Calculated properties

crystal  space group  method  modulus of rigidity (G) [GPa]  Young's modulus of elasticity [GPa]
Ba3MgAs2F2  P-1  r2SCAN meta-GGA  17  45
LaV3O9  P21/m  r2SCAN meta-GGA  21  59
Ag2MgGeS4  I-4  r²SCAN+rVV10  14  40
LiSb3O8  P21/c  r2SCAN meta-GGA  90  226
Ti3Ni2Si3  Cmcm  r2SCAN meta-GGA  92  236
Rb2BiNbO6  P4mm  r2SCAN meta-GGA  90  216
K2La4O4Te3  I4/mmm  r2SCAN meta-GGA  26  65
KAcSiO4  Pnma  r2SCAN meta-GGA  36  97
Co2NiGe3  Cmmm  r2SCAN meta-GGA  92  233
Ni13In9  P-3m1  r2SCAN meta-GGA  54  145
cubic yttrium hydride oxide  F-43m  r2SCAN meta-GGA  80  200
SrCN2 (strontium cyanamide)  Pnnm  r2SCAN meta-GGA  22  59
Al6CrO12  R-3  r²SCAN+rVV10  129  329
Mn3ScN4  Pm-3m  r2SCAN meta-GGA  140  341
Sc3Zr4Ge6Te  Pmmn  r²SCAN+rVV10  57  143
NiTe3  Pnnm  r²SCAN+rVV10  25  64
TaAs2 (tantalum diarsenide)  C2/m  r2SCAN meta-GGA  105  254
Re5B6  P63/mmc  r2SCAN meta-GGA  262  634
Au3NbTe4  P-43m  r²SCAN+rVV10  19  47
NiAg6Au17  Immm  r2SCAN meta-GGA  27  77
CsTa16C8P4Se8  P3m1  r2SCAN meta-GGA  34  85
Zr5AgHg2  P42/mcm  DFT (PBEsol)  54  141
NiRhAl2  Fm-3m  DFT (PBEsol)  42  118
CsK2Bi2ScO6  P-3  r2SCAN meta-GGA  27  65